| crystal | space group | theory | result |
|---|---|---|---|
| trigonal Co2 Mg1 O3 | P3m1 | PET-OMat-S (machine-learned potential) | GH 39.71 GPa; isotropic Young's modulus in the Voigt–Reuss–Hill (VRH) scheme 107.3 GPa; elastic modulus C11 193.1 GPa; elastic modulus C12 93.67 GPa; elastic modulus C13 76.27 GPa; elastic modulus C33 205.6 GPa |
| rhombohedral As1 Bi3 Ga2 In2 | R3m | MACE-MPA-0+D3(BJ) (machine-learned potential) | GH 14.65 GPa; isotropic Young's modulus in the Voigt–Reuss–Hill (VRH) scheme 39.93 GPa; elastic modulus C11 72.08 GPa; elastic modulus C12 39.01 GPa; elastic modulus C13 34.42 GPa; elastic modulus C33 77.22 GPa |
| cubic Cd3 Hg1 S4 | P-43m | Stillinger-Weber (force field) | GH 36.84 GPa; isotropic Young's modulus in the Voigt–Reuss–Hill (VRH) scheme 92.44 GPa; elastic modulus C11 103.2 GPa; elastic modulus C12 42.67 GPa; elastic modulus C44 42.00 GPa; νH 0.255 |
| rhombohedral Ge1 Si3 | R3m | PBEsol | GH 57.87 GPa; isotropic Young's modulus in the Voigt–Reuss–Hill (VRH) scheme 141.3 GPa; elastic modulus C11 169.0 GPa; elastic modulus C12 46.26 GPa; elastic modulus C13 37.54 GPa |